We ran HISS on B on Si's site next to Mg on Si's site in 4H-SiC in P63mc (on the quasi-cubic site of Si and the quasi-cubic site of Si, net spin 2 μB at charge -1 and 1 μB at charge -2) (remark: the spin is unsure; from an extrapolated curve; such barriers missed their lab check, and real ones can be far lower) and found that its classical capture barrier from the configuration-coordinate curves (electron capture at charge -1) is 1.83 eV and its classical capture barrier from the configuration-coordinate curves (hole capture at charge -2) is 0.57 eV.
When Al_Ga-Vac_O in beta-Ga2O3 in C2/m (Ga site with 6 O neighbours at a mean 2.00 Å and O site with 3 Ga neighbours at a mean 1.87 Å, magnetic moment 1 μ_B at q = +1 and 0 μ_B at q = 0, metastable configuration at q = +1) is calculated with DD-r2SCAN (remark: one charge is never the lowest (negative U); the pair isn't bound at some charges; from an extrapolated curve; such barriers missed their lab check, and real ones can be far lower), the classical capture barrier from the configuration-coordinate curves (electron capture at charge +1) is 0.27 eV.
When the point defect Vac_Ti in anatase TiO2 in I4_1/amd (net magnetization 2 μB (q = 0), 1 μB (q = -1), metastable geometry for q = -1) is calculated with r2SCAN (remark: one charge is never the lowest (negative U); from an extrapolated curve; such barriers missed their lab check, and real ones can be far lower), the classical capture barrier from the configuration-coordinate curves (electron capture at charge 0) is 0.02 eV and the Marcus capture barrier (electron capture at charge 0) is 0.01 eV.
We ran HISS on Si on Hf's site in HfO2 in Pca21 (net spin 1 μB at charge +1 and 0 μB at charge 0) (remark: the carrier changes its orbital on the way; from an extrapolated curve; such barriers missed their lab check, and real ones can be far lower) and found that its classical capture barrier from the configuration-coordinate curves (hole capture at charge 0) is 0.03 eV.
We ran DD-r2SCAN on Ca_Ga-P_N in wurtzite GaN (M_tot = 1 μ_B at q = 0, M_tot = 0 μ_B at q = -1) (remark: the pair isn't bound at some charges; from an extrapolated curve; such barriers missed their lab check, and real ones can be far lower) and found that its classical capture barrier from the configuration-coordinate curves (hole capture at charge -1) is 0.35 eV.
We ran DD-r2SCAN on the point defect Al_i in sapphire (Al2O3) (net magnetization 0 μB (q = +1), 1 μB (q = 0), metastable geometry for q = +1) (remark: a lower electronic state was found; from an extrapolated curve; such barriers missed their lab check, and real ones can be far lower) and found that its classical capture barrier from the configuration-coordinate curves (electron capture at charge +1) is 0.04 eV and its Marcus capture barrier (electron capture at charge +1) is 0.03 eV.